Simulation summary

DFT-PBEsol predicts that titanium on the aluminum site (Ti(Al)) in RuAl₂ in No. 139 (substitution level 1/18) has a substitutional energy of 0.5 eV.

DFT-HSE06 gives cadmium on the mercury site (Cd(Hg)) in AgHg₂TlS₄ in No. 121 (substitution level 1/8) (remark: doubtful: it includes the strain energy of another functional's geometry) a substitutional energy of -1.1 eV.

vdW-DF2 predicts that sodium on the nickel site (Na(Ni)) in CuAu-type NiPt (substitution level 1/16) (remark: doubtful: it includes the strain energy of another functional's geometry) has a substitutional energy of -0.2 eV.

TM predicts that tin on the gallium site (Sn(Ga)) (site 1 of 2) in Ga₄Al₂P₃As₃ in No. 115 (substitution level 1/16) (remark: doubtful: it includes the strain energy of another functional's geometry) has a substitutional energy of 1.6 eV.

DFT-r2SCAN predicts that scandium on the calcium site (Sc(Ca)) in BaSrCaFeO₆ in No. 216 (substitution level 1/4) has a substitutional energy of -3.8 eV.

DFT-PBEsol gives zirconium on the yttrium site (Zr(Y)) in Y₂Pd₉Te in No. 123 (substitution level 1/4) a substitutional energy of 0.0 eV.

DFT-PBEsol gives lead on the aluminum site (Pb(Al)) (5-fold site) in Ba₂MgAl₃Ge₄ in No. 21 (substitution level 1/9) a substitutional energy of 0.9 eV.

DFT-r2SCAN predicts that Ge substituting for Sb in Ti2PSb in P63/mmc (1 in 8) has a substitutional energy of 0.5 eV.

OFR2 predicts that Sn substituting for As (site 3 of 5) in In6Ga2As5Sb3 in Pm (1 in 10) (remark: doubtful: it includes the strain energy of another functional's geometry) has a substitutional energy of 1.0 eV.

mBEEF predicts that Sn substituting for V in TiVMo2N4 in P3m1 (1 in 4) (remark: doubtful: it includes the strain energy of another functional's geometry) has a substitutional energy of 5.5 eV.

DFT-PBEsol gives tungsten on the chromium site (W(Cr)) in Cr₃C₂ in No. 167 (substitution level 1/24) (remark: doubtful: the cells may be in different spin or electronic states, so their differences needn't come from the stated change) a substitutional energy of 0.3 eV.

DFT-PBEsol gives zinc on the magnesium site (Zn(Mg)) (site 2 of 3) in Ba₂Mg₄GaSn₃ in No. 21 (substitution level 1/12) a substitutional energy of 0.4 eV.

SOGGA predicts that As substituting for Se (5-fold site) in Ba2Se3 in I41md (1 in 18) (remark: doubtful: it includes the strain energy of another functional's geometry) has a substitutional energy of 1.6 eV.

DFT-r2SCAN predicts that selenium on the oxygen site (Se(O)) (next to 2 Ca and 2 Sn) in CaSnO₃ in No. 62 (substitution level 1/24) has a substitutional energy of 5.0 eV.

rev-vdW-DF2 gives tin on the niobium site (Sn(Nb)) (site 1 of 3) in 4H-NbSe₂ (substitution level 1/16) (remark: doubtful: it includes the strain energy of another functional's geometry) a substitutional energy of 3.7 eV.

DFT-r2SCAN predicts that tantalum on the titanium site (Ta(Ti)) in Cu3Au-type TiIr₃ (substitution level 1/8) has a substitutional energy of 0.1 eV.

AM05 predicts that silicon on the lead site (Si(Pb)) in macedonite (PbTiO₃) (substitution level 1/8) (remark: doubtful: it includes the strain energy of another functional's geometry) has a substitutional energy of 0.4 eV.

PET-MAD-S 1.6 (machine-learned potential) predicts that boron on the sulfur site (B(S)) in rock-salt ScS (substitution level 1/16) has a substitutional energy of 2.5 eV.

DFT-r2SCAN predicts that Zn substituting for In in In4Ga3AlSe8 in P-42m (1 in 8) has a substitutional energy of 0.8 eV.

DFT-HSE06 gives K substituting for Sr in SrIrIn2 in Cmcm (1 in 8) (remark: doubtful: it includes the strain energy of another functional's geometry) a substitutional energy of 1.8 eV.

r²SCAN+rVV10+SOC gives copper on the rhodium site (Cu(Rh)) in V₇Rh in No. 229 (substitution level 1/4) a substitutional energy of 2.0 eV.

WC predicts that aluminum on the germanium site (Al(Ge)) in Hf₂PdGe₂ in No. 127 (substitution level 1/12) (remark: doubtful: it includes the strain energy of another functional's geometry) has a substitutional energy of 0.2 eV.

PET-OMat-S+D3(BJ) (machine-learned potential) gives arsenic on the sulfur site (As(S)) in InHS in No. 2 (substitution level 1/8) a substitutional energy of 1.8 eV.

SevenNet-0 (machine-learned potential) predicts that calcium on the lanthanum site (Ca(La)) in LaPd₅P in No. 123 (substitution level 1/4) has a substitutional energy of 0.5 eV.

DFT-PBEsol predicts that Zn substituting for Sn (next to 2 Ag and 5 Au) in Au7AgIn6Sn2 in Pmm2 (1 in 4) has a substitutional energy of 0.1 eV.

r²SCAN+D3(BJ) gives cadmium on the mercury site (Cd(Hg)) (4-fold site) in HgS in No. 31 (substitution level 1/12) a substitutional energy of -1.0 eV.

DFT-HSE06 predicts that cobalt on the ruthenium site (Co(Ru)) in Ti₄RuNi₃ in No. 123 (substitution level 1/4) has a substitutional energy of 1.4 eV.

r²SCAN+D3(BJ) gives phosphorus on the sulfur site (P(S)) (site 3 of 3) in Hf₂PtS₆ in No. 164 (substitution level 1/24) a substitutional energy of 3.0 eV.

WC gives lead on the indium site (Pb(In)) (site 2 of 5) in In₅AlAs₄Sb₂ in No. 156 (substitution level 1/15) (remark: doubtful: it includes the strain energy of another functional's geometry) a substitutional energy of 1.1 eV.

DFT-PBEsol gives palladium on the platinum site (Pd(Pt)) (next to 4 Al, 4 Ni and 4 Pt) in Pt₄Ni₃Al₂ in No. 12 (substitution level 1/16) a substitutional energy of 0.1 eV.

BEEF-vdW gives aluminum on the gallium site (Al(Ga)) (site 5 of 8) in Ga₈P₂As₅Sb in No. 6 (substitution level 1/16) (remark: doubtful: it includes the strain energy of another functional's geometry) a substitutional energy of -0.3 eV.

optPBE-vdW predicts that tin on the gallium site (Sn(Ga)) in YPdGa₂ in No. 63 (substitution level 1/16) (remark: doubtful: it includes the strain energy of another functional's geometry) has a substitutional energy of 0.2 eV.